crystal  symmetry  case  theory  share of the lattice thermal conductivity that is tunnelling between modes at 300 K by the Boltzmann equation in HSE06, with one element's mass changed [%]  share of the heat-carrying phonons' scattering that is by four-phonon collisions at 300 K by the Boltzmann equation in HSE06, with one element's mass changed [%]  free path beyond which half of the heat is carried at 300 K by the Boltzmann equation in HSE06, with one element's mass changed [nm]  lattice thermal conductivity along a at 300 K by the Boltzmann equation in HSE06, with one element's mass changed [W/(m K)]  lattice thermal conductivity along b at 300 K by the Boltzmann equation in HSE06, with one element's mass changed [W/(m K)]  lattice thermal conductivity along c at 300 K by the Boltzmann equation in HSE06, with one element's mass changed [W/(m K)]
zinc aluminum tin nitride (ZnAl₂SnN₄)  I4̄  temperature: 300, grain: 20, mass of: Al, mass: 69.7  Boltzmann equation in the hybrid HSE06, with Al's mass set to 69.7  0.16  2.6  281.4  59.47  59.47  58.84